Computed values

the aqueous-phase reaction of SiF2(OSiH3)2 with H2SO4 to form SiF2(OSiH3)(OS(O)2(OH)) and SiH3(OH) (undissociated species, c = 1 mol/L, pure H2O as implicit solvent only) was studied in DLPNO-CCSD(T)/CBS//B3LYP-D4 plus ωB97M-V/SMD solvation (remark: checked against only a few measurements), where its Gibbs free energy of reaction at 25 °C equals 42.8 kJ mol⁻¹.
Within ωB97M-V/C-PCM//B3LYP-D4, the reaction between HCl and Sc(OH)2(OSc(OH)2(H2O))(H2O) in water yielding ScCl(OH)2(H2O) and Sc(OH)3(H2O) (undissociated species, c = 1 mol/L, pure H2O as implicit solvent only) (remark: checked against only a few measurements) is found to have a Gibbs free energy of reaction at 25 °C of -28.6 kJ mol⁻¹.
the aqueous reaction H2O2 + [Si(OH)3(OGa(OH)3)]⁻ → [Ga(OH)3(OOH)]⁻ + Si(OH)4 (undissociated species, c = 1 mol/L, pure H2O as implicit solvent only) was studied in DLPNO-CCSD(T)/CBS//B3LYP-D4 plus ωB97M-V/SMD solvation (remark: checked against only a few measurements), where its Gibbs free energy of reaction at 25 °C equals 20.1 kJ mol⁻¹.
the aqueous reaction Si(OH)3(CH=CH2) + HF → CH2(=CH2) + SiF(OH)3 (undissociated species, c = 1 mol/L, pure H2O as implicit solvent only) was studied in DLPNO-CCSD(T)/CBS//B3LYP-D4 plus ωB97M-V/SMD solvation (remark: checked against only a few measurements; the continuum hydrates HF too weakly), where its Gibbs free energy of reaction at 25 °C equals -138.5 kJ mol⁻¹.
Within ωB97M-V/C-PCM//B3LYP-D4, the aqueous reaction with reactants H2O2 and Ga(OH)2(NH2)(H2O) and products Ga(OH)2(ONH2)(H2O) and H2O (undissociated species, c = 1 mol/L, pure H2O as implicit solvent only) (remark: checked against only a few measurements) is found to have a Gibbs free energy of reaction at 25 °C of -82.7 kJ mol⁻¹.
Within DLPNO-CCSD(T)/CBS//B3LYP-D4 plus ωB97M-V/SMD solvation, the aqueous-phase reaction with reactants H3PO4 + Nb(O)(OH)2(ONb(O)(OH)2) and products P(O)(OH)2(ONb(O)(OH)2) + Nb(O)(OH)3 (undissociated species, c = 1 mol/L, pure H2O as implicit solvent only) (remark: checked against only a few measurements) is found to have a Gibbs free energy of reaction at 25 °C of 5.4 kJ mol⁻¹.
Within PBE0-D3(BJ)/SMD//B3LYP-D4, the aqueous reaction CH3C(O)OOH + H14Si9 (SMILES [SiH2]1[SiH]2[SiH2][SiH]3[SiH2][SiH]1[SiH2][SiH]3[SiH2]2) → CH3COOH + H14OSi9 (SMILES O1[SiH2][SiH]2[SiH2][SiH]3[SiH2][SiH]1[SiH]([SiH2]2)[SiH2]3) (undissociated molecules at 1 mol/L in pure water, no explicit solvent) (remark: checked against only a few measurements) is found to have a Gibbs free energy of reaction at 25 °C of -447.9 kJ mol⁻¹.
the aqueous reaction with reactants H2O and Ge(GeH3)3(SiH2OH) and products SiH2(OH)2 and GeH(GeH3)3 (undissociated species, c = 1 mol/L, pure H2O as implicit solvent only) was studied in r2SCAN-D4/SMD//B3LYP-D4 (remark: checked against only a few measurements), where its Gibbs free energy of reaction at 25 °C equals -84.4 kJ mol⁻¹.
Within DLPNO-CCSD(T)/CBS//B3LYP-D4 plus ωB97M-V/SMD solvation, the aqueous reaction with reactants H2O and Si(SiH3)(OSiH3)3 and products SiH3(OH) and Si(OH)(SiH3)(OSiH3)2 (undissociated species, c = 1 mol/L, pure H2O as implicit solvent only) (remark: checked against only a few measurements) is found to have a Gibbs free energy of reaction at 25 °C of 10.2 kJ mol⁻¹.
the aqueous reaction with reactants CH3C(O)OOH and SiH2F(GeH3) and products CH3COOH and SiH2F(OGeH3) (undissociated species, c = 1 mol/L, pure H2O as implicit solvent only) was studied in DLPNO-CCSD(T)/CBS//B3LYP-D4 plus ωB97M-V/SMD solvation (remark: checked against only a few measurements), where its Gibbs free energy of reaction at 25 °C equals -472.8 kJ mol⁻¹.
the aqueous reaction HF + Si(GeH3)2(OSiH3)2 → SiF(GeH3)(OSiH3)2 + GeH4 (undissociated molecules at 1 mol/L in pure water, no explicit solvent) was studied in DLPNO-CCSD(T)/CBS//B3LYP-D4 plus ωB97M-V/SMD solvation (remark: checked against only a few measurements; the continuum hydrates HF too weakly), where its Gibbs free energy of reaction at 25 °C equals -140.7 kJ mol⁻¹.
Within r2SCAN-D4/SMD//B3LYP-D4, the conversion of HCl + SiF3(N(SiH3)2) to SiF3Cl + SiH3(NHSiH3) in water (undissociated species, c = 1 mol/L, pure H2O as implicit solvent only) (remark: checked against only a few measurements) is found to have a Gibbs free energy of reaction at 25 °C of -10.4 kJ mol⁻¹.
Within DLPNO-CCSD(T)/CBS//B3LYP-D4 plus ωB97M-V/SMD solvation, the aqueous reaction with reactants HBr and In(OH)2(AsH2)(H2O) and products AsH3 and InBr(OH)2(H2O) (undissociated species, c = 1 mol/L, pure H2O as implicit solvent only) (remark: checked against only a few measurements) is found to have a Gibbs free energy of reaction at 25 °C of -62.9 kJ mol⁻¹.
Within DLPNO-CCSD(T)/CBS//B3LYP-D4 plus ωB97M-V/SMD solvation, the aqueous reaction with reactants HCl and SiH(SiH3)3 and products SiHCl(SiH3)2 and SiH4 (undissociated species, c = 1 mol/L, pure H2O as implicit solvent only) (remark: checked against only a few measurements) is found to have a Gibbs free energy of reaction at 25 °C of -71.3 kJ mol⁻¹.
the aqueous reaction H2O2 + GeH(OH)2(SiH3) → H2O + Ge(OH)3(SiH3) (undissociated molecules at 1 mol/L in pure water, no explicit solvent) was studied in r2SCAN-D4/SMD//B3LYP-D4 (remark: checked against only a few measurements), where its Gibbs free energy of reaction at 25 °C equals -381.9 kJ mol⁻¹.
the aqueous reaction H2O2 + Ge(OH)(SiH3)3 → H2O + Ge(OH)(SiH3)2(OSiH3) (undissociated molecules at 1 mol/L in pure water, no explicit solvent) was studied in r2SCAN-D4/SMD//B3LYP-D4 (remark: checked against only a few measurements), where its Gibbs free energy of reaction at 25 °C equals -430.6 kJ mol⁻¹.